Computed values

Bi2 Rb3 Sm1 Te6 (C2/m, No. 12) | r2SCAN+rVV10 (remark: 4f levels left out) | energy above hull 5 meV/atom | density 5.76 g/cm³
Fe1 In3 O10 Ti2 (P2_1, No. 4) | r2SCAN+U | shear modulus 91.9 GPa | Young's modulus 238 GPa | Poisson ratio 0.30 | density 5.96 g/cm³ | hydrostatic bulk modulus 190 GPa | universal anisotropy index 0.12
Al4 Pd5 Sc1 (P4/mmm, No. 123) | DFT-r2SCAN | bulk modulus 158 GPa
CsBaCrO4 (P21/m) | r2SCAN+U shifted to the HSE06 gap | refractive index at 589 nm (at 27° from c) 1.79 | refractive index at 589 nm (along b) 1.80 | refractive index at 589 nm (at 12° from a) 1.83
PuP2O6F2 (C2/m) | r2SCAN+rVV10 | mean Bader charge (Pu) 2.72 e | mean Bader charge (P) 3.92 e | mean Bader charge (O) -1.48 e | mean Bader charge (F) -0.84 e
Sn2 Sr1 Zn2 (P4/nmm, No. 129) | DFT-r2SCAN | interband ε2 (3 eV) 21 | interband ε2 (5 eV) 4.7
Ir2 Mg1 Ni1 (Cm, No. 8), Mössbauer signal from 193Ir nuclei | DFT-r2SCAN | mean isomer shift against Ir metal 0.64 mm/s
Au2 Ge2 Sc1 Y1 (P3m1, No. 156) | DFT-r2SCAN | elastic constant (C11) 193 GPa | elastic constant (C12) 107 GPa | elastic constant (C13) 62.2 GPa | elastic constant (C33) 141 GPa | elastic constant (C44) 58.0 GPa | elastic constant (C14) 2.3 GPa